DFT results

1. BaCa2Au2 [I4/mmm]: DFT-r2SCAN R at λ = 450 nm 66 %, R at λ = 550 nm 77 %, R at λ = 633 nm 72 %, R at λ = 650 nm 73 %
2. LaIrIn2Bi [P4/mmm]: r2SCAN+rVV10 R at λ = 450 nm 53 %, R at λ = 550 nm 54 %, R at λ = 633 nm 51 %, R at λ = 650 nm 50 %
3. BaCu2As2 [P4/mmm]: DFT-r2SCAN R at λ = 450 nm 34 %, R at λ = 550 nm 32 %, R at λ = 633 nm 27 %, R at λ = 650 nm 28 %
4. La2Pt4AgGe3 [P-4m2]: DFT-r2SCAN R at λ = 450 nm 45 %, R at λ = 550 nm 44 %, R at λ = 633 nm 49 %, R at λ = 650 nm 50 %
5. AgAu2Zn5 [I4/mmm]: DFT-r2SCAN R at λ = 450 nm 69 %, R at λ = 550 nm 70 %, R at λ = 633 nm 72 %, R at λ = 650 nm 73 %
6. δ-MoN [P63mc]: DFT-r2SCAN R at λ = 450 nm 51 %, R at λ = 550 nm 52 %, R at λ = 633 nm 58 %, R at λ = 650 nm 59 %
7. YNiAl3 [Pnma]: DFT-r2SCAN R at λ = 450 nm 53 %, R at λ = 550 nm 48 %, R at λ = 633 nm 53 %, R at λ = 650 nm 53 %
8. Hf7Co2Sn2 [Imm2]: DFT-r2SCAN R at λ = 450 nm 48 %, R at λ = 550 nm 51 %, R at λ = 633 nm 53 %, R at λ = 650 nm 54 %
9. ScCoB [Pnma]: DFT-r2SCAN R at λ = 450 nm 52 %, R at λ = 550 nm 51 %, R at λ = 633 nm 54 %, R at λ = 650 nm 54 %
10. Ni2Zn11 [I-43m]: DFT-r2SCAN R at λ = 450 nm 63 %, R at λ = 550 nm 66 %, R at λ = 633 nm 68 %, R at λ = 650 nm 67 %
11. LaAu2Sn2 [I4/mmm]: DFT-r2SCAN R at λ = 450 nm 56 %, R at λ = 550 nm 56 %, R at λ = 633 nm 57 %, R at λ = 650 nm 58 %
12. YMg2Si2 [I4/mmm]: DFT-r2SCAN R at λ = 450 nm 49 %, R at λ = 550 nm 48 %, R at λ = 633 nm 51 %, R at λ = 650 nm 51 %
13. ScIn2 [I41/amd]: DFT-r2SCAN R at λ = 450 nm 57 %, R at λ = 550 nm 62 %, R at λ = 633 nm 64 %, R at λ = 650 nm 64 %
14. PtAu2Zn [P4/mmm]: DFT-r2SCAN R at λ = 450 nm 59 %, R at λ = 550 nm 63 %, R at λ = 633 nm 59 %, R at λ = 650 nm 59 %
15. Mg6GaO8 [Fm-3m]: DFT-r2SCAN R at λ = 450 nm 3 %, R at λ = 550 nm 2 %, R at λ = 633 nm 5 %, R at λ = 650 nm 6 %
16. Sr2Ni3 [Cmce]: DFT-r2SCAN R at λ = 450 nm 51 %, R at λ = 550 nm 53 %, R at λ = 633 nm 55 %, R at λ = 650 nm 55 %